Simulation summary

clean (100)-oriented TiN surface, Si atom (bonded to 2 H, and to N of the surface) of intact adsorbed SiH2, surface coverage 0.86 nm⁻²; r2SCAN+rVV10; bond length Si-H: 1.59 Å; bond length Si-N (to the surface): 1.81 Å; height above the adsorbate-free surface's top heavy atom: 1.8 Å